DFT results

U₂RbKO₆ in Fm-3m, +3% uniaxial strain along [111] | r2SCAN | strong-absorption onset (α = 10 μm⁻¹): 3.502 eV | reflectance R at λ = 589 nm: 14.81 % | 589 nm refractive index: 2.252 | extinction coefficient at 589 nm: 0.006 | 193 nm refractive index: 1.742 | extinction coefficient at 193 nm: 1.287
MgP₄O₈ in P-1 | r2SCANh | strong-absorption onset (α = 10 μm⁻¹): 3.360 eV | reflectance R at λ = 589 nm: 11.19 % | 589 nm refractive index: 1.978 | extinction coefficient at 589 nm: 0.199 | 193 nm refractive index: 1.911 | extinction coefficient at 193 nm: 0.667
AgInTe2 in Pna21 | GW (G₀W₀@HSE06) | strong-absorption onset (α = 10 μm⁻¹): 2.168 eV | reflectance R at λ = 589 nm: 30.13 % | 589 nm refractive index: 3.384 | extinction coefficient at 589 nm: 0.393 | 193 nm refractive index: 1.653 | extinction coefficient at 193 nm: 2.212 [lab value: AgInTe2 (chalcopyrite, I-42d): refractive index 3.4]
Ba2BiTaO6 in C2/m, +1.5% uniaxial strain along [001], other dimensions held | PBEsol | strong-absorption onset (α = 10 μm⁻¹): 3.218 eV | reflectance R at λ = 589 nm: 20.04 % | 589 nm refractive index: 2.621 | extinction coefficient at 589 nm: 0.000 | 193 nm refractive index: 1.752 | extinction coefficient at 193 nm: 1.326
HgAg₂SiSe₄ in Pmn2₁ | r2SCAN | strong-absorption onset (α = 10 μm⁻¹): 2.045 eV | reflectance R at λ = 589 nm: 29.18 % | 589 nm refractive index: 3.252 | extinction coefficient at 589 nm: 0.536 | 193 nm refractive index: 2.054 | extinction coefficient at 193 nm: 1.623
InAuS₂ in Pna2₁ | PBEsol | strong-absorption onset (α = 10 μm⁻¹): 2.126 eV | reflectance R at λ = 589 nm: 35.40 % | 589 nm refractive index: 3.890 | 193 nm refractive index: 1.836 | extinction coefficient at 193 nm: 1.974
AgGaSO in C2 | TASK (remark: doubtful: a label or description may not fit the structure that was computed) | strong-absorption onset (α = 10 μm⁻¹): 3.655 eV | reflectance R at λ = 589 nm: 16.00 % | 589 nm refractive index: 2.333 | extinction coefficient at 589 nm: 0.038 | 193 nm refractive index: 2.238 | extinction coefficient at 193 nm: 0.993
Zr₂TiS₅Se in Cm, -2.25% biaxial strain in the (001) plane | r2SCAN+rVV10 | strong-absorption onset (α = 10 μm⁻¹): 1.441 eV | reflectance R at λ = 589 nm: 39.85 % | 589 nm refractive index: 3.622 | extinction coefficient at 589 nm: 1.651 | 193 nm refractive index: 1.969 | extinction coefficient at 193 nm: 1.912